Computed values

| Crystal | Case | Theory | Remark | Result |
|---|---|---|---|---|
| wurtzite GaN with Mg on 2.08% of the cation sites and O on 2.08% of the anion sites | stress-free, one quasi-random Ga47MgN47O cell, uniform polarization reversal through the layered hexagonal structure | PBEsol | not checked against measurements | activation barrier for ferroelectric switching 447.0 meV per formula unit; energy of the switched state referenced to the as-built state, dopants staying on the same sites 0.0 meV per formula unit |
| Mg-substituted wurtzite ZnO (66.7% cation-site substitution) | (0001)-oriented film at +1% epitaxial strain, biaxial, one Mg<sub>32</sub>Zn<sub>16</sub>O<sub>48</sub> special quasirandom structure, uniform switching through the hexagonal layered (h-BN-type) phase | PBEsol | not checked against measurements | activation barrier for ferroelectric switching 83.5 meV per formula unit; energy of the switched state referenced to the as-built state, dopants staying on the same sites -0.3 meV per formula unit |
| polar orthorhombic (Pca21) HfO2 with Ca on 3.12% of the cation sites and compensating vacancies on 1.56% of the O sites | (001) film at -1% biaxial strain, one quasi-random Hf31CaO63 cell, uniform polarization reversal with the polar and spacer layers swapping roles | r2SCAN | not checked against measurements | activation barrier for ferroelectric switching 78.1 meV per formula unit; energy of the switched state referenced to the as-built state, dopants staying on the same sites 20.4 meV per formula unit; ½ΔP on switching, c-axis component 51.4 μC/cm² |
| Gd-doped polar orthorhombic ZrO<sub>2</sub> (Pca2₁) with Gd on 6.25% of cation sites and charge-compensating vacancies on 1.56% of O sites | (001)-oriented film at 0% biaxial strain, single Zr<sub>30</sub>Gd<sub>2</sub>O<sub>63</sub> special quasirandom structure, lowest unconstrained polarization-switching path found for 32 formula units | r²SCAN+rVV10 | not checked against measurements | activation barrier for ferroelectric switching 18.5 meV per formula unit |